crystal; symmetry; system; theory; theoretical direct gap Eg,dir [eV]; lab value
copper(I) oxide; Pn-3m; +2.4% (001) biaxial strain; HSEsol; 1.895; unstrained Cu2O (Pn-3m): band gap = 2.2 eV (0 K)
Mo2S3Se; P2_1/m; -; GW (G₀W₀@PBE); 1.615; -